TiZrC [#156]
functional: r2SCAN+rVV10
product of resistivity and electron mean free path in the ab plane: 13.76 10⁻¹⁶ Ω m²
ρλ along the c-axis: 33.08 10⁻¹⁶ Ω m²

SrPdCd4 [#187]
functional: GGA-PBEsol
product of resistivity and electron mean free path in the ab plane: 14.26 10⁻¹⁶ Ω m²
ρλ along the c-axis: 9.204 10⁻¹⁶ Ω m²
VRH Poisson's ratio: 0.334
polycrystalline P-wave velocity: 3.483 km/s
S-wave velocity of the polycrystalline material: 1.739 km/s
ΘD (elastic): 205.2 K

Hf2CS [#160]
functional: GGA-PBEsol
product of resistivity and electron mean free path in the ab plane: 68.26 10⁻¹⁶ Ω m²
structural energy difference relative to the P63/mmc form: 21.71 meV atom⁻¹
VRH Poisson's ratio: 0.208
polycrystalline P-wave velocity: 5.699 km/s
S-wave velocity of the polycrystalline material: 3.459 km/s
ΘD (elastic): 467.1 K

BaRu [#194]
functional: GGA-PBEsol
remark: doubtful
product of resistivity and electron mean free path in the ab plane: 40.56 10⁻¹⁶ Ω m²

ZnScSe2 [#166]
functional: GGA-PBEsol
product of resistivity and electron mean free path in the ab plane: 27.03 10⁻¹⁶ Ω m²
ρλ along the c-axis: 13.32 10⁻¹⁶ Ω m²

Zr2Mg [I4/mmm], on the lattice of Zr2Cd
functional: GGA-PBEsol
product of resistivity and electron mean free path in the ab plane: 12.01 10⁻¹⁶ Ω m²

hexagonal close-packed Al
functional: r²SCAN
product of resistivity and electron mean free path in the ab plane: 5.128 10⁻¹⁶ Ω m²
ρλ along the c-axis: 4.598 10⁻¹⁶ Ω m²

CoCuAl [#107]
functional: BEEF-vdW
product of resistivity and electron mean free path in the ab plane: 12.15 10⁻¹⁶ Ω m²
ρλ along the c-axis: 10.77 10⁻¹⁶ Ω m²

LuTe [P4/nmm]
functional: GGA-PBEsol
product of resistivity and electron mean free path in the ab plane: 14.92 10⁻¹⁶ Ω m²
ρλ along the c-axis: 28.78 10⁻¹⁶ Ω m²

Pt, biaxial ε∥ = +1.5%, (111) plane
functional: r2SCAN+SOC
product of resistivity and electron mean free path in the ab plane: 4.735 10⁻¹⁶ Ω m²
ρλ along the c-axis: 3.917 10⁻¹⁶ Ω m²
E_strain: 5.914 meV atom⁻¹
avg. in-plane stress (+ = tension): 4.137 GPa

ZrIr2Li [#123]
functional: GGA-PBEsol
product of resistivity and electron mean free path in the ab plane: 8.374 10⁻¹⁶ Ω m²
ρλ along the c-axis: 17.73 10⁻¹⁶ Ω m²
VRH Poisson's ratio: 0.334
polycrystalline P-wave velocity: 4.571 km/s
S-wave velocity of the polycrystalline material: 2.282 km/s
ΘD (elastic): 310.0 K

CaN2 [#139], at the lattice parameters of SrN2
functional: r2SCAN+D3(BJ)
product of resistivity and electron mean free path in the ab plane: 15.90 10⁻¹⁶ Ω m²
ρλ along the c-axis: 7.616 10⁻¹⁶ Ω m²